{"formula": "ordered PtGe₀.₅Si₀.₅", "sg": "Pmma", "case": "(100) surface plane, 7.5 Å thick film", "xc": "WC", "remark": "doubtful: it includes the strain energy of another functional's geometry", "surface energy σ [J m-2]": 0.98}
{"formula": "tungsten(IV) selenide (WSe₂)", "case": "2D sheet", "xc": "HSE06+D3(BJ)-ATM", "IP [eV]": 5.46}
{"formula": "MgZn2Te3", "sg": "P3m1", "case": "(11-20) surface, 6.7 Å film", "xc": "GGA-PBE", "IP [eV]": 5.39}
{"formula": "Al2SeS", "case": "neutral Al vacancy (next to 1 Al and 3 Se) in a sheet, 36-atom cell", "xc": "GGA-PBEsol", "total magnetization of the cell [μB]": 1, "max. atomic spin moment ms [μB]": 0.047}
{"formula": "ordered Si₀.₅Ge₀.₅", "sg": "Ama2", "xc": "r²SCAN", "E_form [eV/atom]": 0.01}
{"formula": "HfZrN", "sg": "Pmn2₁", "case": "(100) surface plane, 6.5 Å thick film", "xc": "r²SCAN", "remark": "doubtful: it includes the strain energy of another functional's geometry", "surface energy σ [J m-2]": 2.45}
{"formula": "tetragonal rutile stannic oxide", "case": "(001) surface plane, 6.5 Å thick film", "xc": "optB86b-vdW", "remark": "doubtful: it includes the strain energy of another functional's geometry", "surface energy σ [J m-2]": 2.02}
{"formula": "Co2HfSi2", "sg": "I4/mmm", "case": "neutral H interstitial, 25-atom cell, from the pure elements", "xc": "GGA-PBEsol", "formation energy [eV]": 0.50}
{"formula": "K2NaInP2", "sg": "C2/c", "case": "Mg substituting for In, 1 in 4", "xc": "GGA-PBE", "substitution energy [eV]": 0.10}
{"formula": "ordered PdSi₀.₅Ge₀.₅", "sg": "P2₁", "case": "(001) surface plane, 16.1 Å thick film", "xc": "r²SCAN", "remark": "doubtful: it includes the strain energy of another functional's geometry", "surface energy σ [J m-2]": 0.77}
{"formula": "In₃AlGa₂N₆", "sg": "Cm", "xc": "PBE+D3(BJ)", "E_form [eV/atom]": -0.48}
{"formula": "ordered In₀.₅Ga₀.₅P₀.₅As₀.₅", "sg": "P3m1", "case": "neutral In-on-Ga antisite (next to 1 As and 3 P), pure-element reservoirs, 32-atom supercell", "xc": "GGA-PBE", "remark": "doubtful: it includes the strain energy of another functional's geometry", "formation energy [eV]": 0.37}
{"formula": "ordered Hf₀.₅Ti₀.₅Se₂", "sg": "I4₁/amd", "case": "(110) surface plane, 9.3 Å thick film", "xc": "LDA", "remark": "doubtful: it includes the strain energy of another functional's geometry", "surface energy σ [J m-2]": 0.36}
{"formula": "Y₂Sc₃N₅", "sg": "R3̄m", "case": "neutral vacancy on the Sc sublattice (site 1 of 2), 30-site supercell", "xc": "PW91", "remark": "doubtful: the moment doesn't fit the electron count, so bands are partly filled on this k-mesh", "total magnetization of the cell [μB]": 1.945, "max. atomic spin moment ms [μB]": 0.271}
{"formula": "chromium trichloride (CrCl₃)", "sg": "C2/m", "case": "2D sheet, 2L", "xc": "SCAN", "electron affinity (EA) [eV]": 4.60}
{"formula": "ordered W₀.₅Mo₀.₅SeTe", "sg": "P6̄m2", "case": "neutral Li interstitial, pure-element reservoirs, 24-atom supercell", "xc": "rev-vdW-DF2", "formation energy [eV]": -0.13}
{"formula": "zinc silicon nitride (ZnSiN₂)", "sg": "R3m", "case": "Al on the Si site, 1 in every 7 substituted", "xc": "PBEsol+D3(BJ)", "remark": "doubtful", "total magnetization of the cell [μB]": 0.060, "max. atomic spin moment ms [μB]": 0.012}
{"formula": "Pb₂PF", "sg": "R3̄m", "case": "(112̄0) surface plane, 4.2 Å thick film", "xc": "PET-MAD-S 1.6 (machine-learned potential)", "surface energy σ [J m-2]": 0.29}
{"formula": "Li₂CdSiO₄", "sg": "C222₁", "xc": "PBE+D3", "me* [m_e]": 0.47}
{"formula": "CdSn3O4", "sg": "Amm2", "case": "sheet, 1 layer", "xc": "r²SCAN", "remark": "doubtful", "electron affinity (EA) [eV]": 3.65}
{"formula": "CdZn2O3", "sg": "P63mc", "case": "neutral Zn vacancy (site 1 of 2), 48-atom cell, from the pure elements", "xc": "r²SCAN+D3(BJ)-ATM", "formation energy [eV]": 5.99}
{"formula": "ordered Sn₀.₃₇₅Si₀.₁₂₅Ge₀.₅", "sg": "Cm", "case": "Bi on the Sn site (site 1 of 3), 1 in every 12 substituted", "xc": "GGA-PBE", "lattice parameter a [Å]": 15.78, "unit cell dimension b [Å]": 4.319, "lattice parameter c [Å]": 7.458, "average distance from the dopant site to its 4 nearest neighbors [Å]": 2.826, "volume change per atom [%]": 0.996}
{"formula": "ordered Zr₀.₅Ti₀.₅O₂", "sg": "C2/m", "case": "(001) surface plane, 7.2 Å thick film", "xc": "GGA-PBEsol", "average nearest-neighbor distance [Å]": 1.925, "slab thickness d between the centres of the outermost atoms [Å]": 7.184, "shortest interatomic distance d_min [Å]": 1.850}
{"formula": "ordered Si₀.₅Sn₀.₅", "sg": "P6₃mc", "case": "(112̄0) surface plane, hydrogen-terminated film, 6.3 Å thick", "xc": "MS2", "IP [eV]": 5.32}
{"formula": "MgZnO2", "sg": "R-3m", "case": "neutral Zn vacancy, 32-atom cell, from the pure elements", "xc": "r²SCAN", "formation energy [eV]": 5.42}
{"formula": "ordered Sc₀.₂₅In₀.₇₅N", "sg": "P4̄3m", "xc": "PBE+D2", "remark": "doubtful: it includes the strain energy of another functional's geometry", "alloy formation enthalpy from the F4̄3m parent compounds ScN and InN [meV/atom]": 19.25}
{"formula": "SnBiSbTe₄", "sg": "C2/m", "xc": "rev-vdW-DF2", "mean layer spacing [Å]": 13.85}
{"formula": "IrCu", "sg": "R3̄m", "case": "neutral vacancy on the Ir sublattice, 32-site supercell", "xc": "GGA-PBEsol", "electronic density of states near the Fermi level (within about 0.4 eV) [states/eV per atom]": 0.976}
{"formula": "alpha-Si3N4", "sg": "P31c", "case": "neutral Si vacancy (site 2 of 2), 28-atom cell", "xc": "GGA-PBE", "remark": "doubtful", "max. atomic spin moment ms [μB]": 0.612}
{"formula": "CsInI₂", "sg": "P3̄m1", "xc": "PET-OMAD-S (machine-learned potential)", "bulk elastic modulus [GPa]": 13}
{"formula": "Al₂Cu", "sg": "P3̄m1", "case": "neutral vacancy on the Cu sublattice, 27-site supercell", "xc": "GGA-PBE", "mean radial displacement of the defect's first coordination shell (positive outward) [Å]": -0.013, "maximum atomic displacement in the host lattice [Å]": 0.078}
{"formula": "Zr₄CN₃", "sg": "R3̄m", "case": "(112̄0) surface plane, 6.5 Å thick film", "xc": "GGA-PBE", "average nearest-neighbor distance [Å]": 2.169, "slab thickness d between the centres of the outermost atoms [Å]": 4.872, "shortest interatomic distance d_min [Å]": 2.143}